hydroxylated monoclinic HfO2(001), with 7.6 bridging OH per nm², O atom (bonded to C, and to Hf of the surface) of intact adsorbed acetylacetone (enol), coverage 0.95 per nm² by PBEsol ΔSCF on r2SCAN+rVV10 geometries (remark: not checked against measurements; at best metastable, as a reacted form is lower) -> O 1s XPS chemical shift from O bound to C in gas-phase acetylacetone (Hacac) -0.37 eV